cubic CoAg3 (No. 221) was studied in AM05 (remark: doubtful), where its average Fermi velocity equals 1.721 10⁵ m/s and its spin polarization near E_F equals -78.52 %.